{"compound": "Hf2SeSTe2", "space_group": "C2/m", "method": "HSE06+D3(BJ)", "remark": "doubtful: it includes the strain energy of another functional's geometry", "E_mix (ref. HfSTe and HfSeTe, both P2/m) [meV per atom]": 3.418}